Simulation summary

With PBEsol, we obtain for C at the N position in gallium nitride (substituted fraction x = 1/18) a lattice parameter a of 3.183 Å, a c-axis lattice parameter of 5.209 Å, a mean dopant-site bond length (CN = 4) of 1.952 Å and a change in average atomic volume of 0.583 %.